Calculations on Ti at a substitutional site (Ti(Si)) in Si (most stable geometry for each charge state) with DD-r²SCAN yield an algebraically smallest eigenvalue of P_ij, the elastic dipole tensor, in the -1 charge state with E_F at the valence-band edge (positive if the crystal expands) of 4.9 eV, an intermediate principal value of the force dipole tensor (elastic dipole, positive for dilation of the crystal) in the -1 charge state, E_F at the valence band top of 4.9 eV and a P_max(q = -1, E_F = E_VBM), largest eigenvalue of the elastic dipole tensor (positive = expansion) of 8.0 eV.

With HSEsol, we obtain for a vacancy of Ga next to a vacancy of O in InGaZnO4 [P2/m] (with its cations ordered, in its lowest form at each charge) (remark: not checked against measurements) an algebraically smallest eigenvalue of P_ij, the elastic dipole tensor, in the -1 charge state with E_F at the valence-band edge (positive if the crystal expands) of -1.8 eV, an intermediate principal value of the force dipole tensor (elastic dipole, positive for dilation of the crystal) in the -1 charge state, E_F at the valence band top of 7.2 eV and a P_max(q = -1, E_F = E_VBM), largest eigenvalue of the elastic dipole tensor (positive = expansion) of 9.0 eV.

With r2SCAN, we obtain for S at an interstitial site (S(i)) in GaN (at the lowest point of the migration energy curve) (remark: a rival form or path lies close; not checked against measurements) an algebraically smallest eigenvalue of P_ij, the elastic dipole tensor, in the 0 charge state (positive if the crystal expands) of 19.4 eV, a median of the three elastic dipole tensor eigenvalues for the defect with charge 0 (positive when the crystal tends to expand) of 23.8 eV and a maximum eigenvalue of the elastic dipole tensor P_ij for q = 0 (positive = expansive) of 32.2 eV.

With HSE06, we obtain for the N-F pair (N(C)–F(C)) in 4H-SiC (most stable geometry for each charge state) (remark: not checked against measurements) an algebraically smallest eigenvalue of P_ij, the elastic dipole tensor, in the 0 charge state (positive if the crystal expands) of -9.4 eV, a median of the three elastic dipole tensor eigenvalues for the defect with charge 0 (positive when the crystal tends to expand) of 5.8 eV and a maximum eigenvalue of the elastic dipole tensor P_ij for q = 0 (positive = expansive) of 26.3 eV.

Calculations on P at an interstitial site (P(i)) in β-Si3N4 [P63/m] (at the lowest point of the migration energy curve) with r2SCAN (remark: a rival form or path lies close; not checked against measurements) yield an algebraically smallest eigenvalue of P_ij, the elastic dipole tensor, in the +1 charge state with E_F at the valence-band edge (positive if the crystal expands) of 3.1 eV, an intermediate principal value of the force dipole tensor (elastic dipole, positive for dilation of the crystal) in the +1 charge state, E_F at the valence band top of 4.6 eV and a P_max(q = +1, E_F = E_VBM), largest eigenvalue of the elastic dipole tensor (positive = expansion) of 15.2 eV.

Calculations on interstitial K in wurtzite ZnO [P63mc] (in the lowest form on its migration path) with PBEsol (remark: a rival form or path lies close; not checked against measurements) yield an algebraically smallest eigenvalue of P_ij, the elastic dipole tensor, in the +1 charge state with E_F at the valence-band edge (positive if the crystal expands) of 15.5 eV, an intermediate principal value of the force dipole tensor (elastic dipole, positive for dilation of the crystal) in the +1 charge state, E_F at the valence band top of 17.0 eV and a P_max(q = +1, E_F = E_VBM), largest eigenvalue of the elastic dipole tensor (positive = expansion) of 23.1 eV.

Calculations on the H-H pair (H(i)–H(i)) in ZnSe (most stable geometry for each charge state) with HSE06 (remark: the pair may not be bound; not checked against measurements) yield an algebraically smallest eigenvalue of P_ij, the elastic dipole tensor, in the +2 charge state with E_F at the valence-band edge (positive if the crystal expands) of 11.0 eV, an intermediate principal value of the force dipole tensor (elastic dipole, positive for dilation of the crystal) in the +2 charge state, E_F at the valence band top of 12.8 eV and a P_max(q = +2, E_F = E_VBM), largest eigenvalue of the elastic dipole tensor (positive = expansion) of 15.6 eV.

Calculations on N on O's site in MgO [Fm-3m] (in its lowest form at each charge) with DD-r²SCAN (remark: the supercell may bias an open shell's anisotropy; not checked against measurements) yield an algebraically smallest eigenvalue of P_ij, the elastic dipole tensor, in the 0 charge state (positive if the crystal expands) of -0.5 eV, a median of the three elastic dipole tensor eigenvalues for the defect with charge 0 (positive when the crystal tends to expand) of 5.5 eV and a maximum eigenvalue of the elastic dipole tensor P_ij for q = 0 (positive = expansive) of 5.5 eV.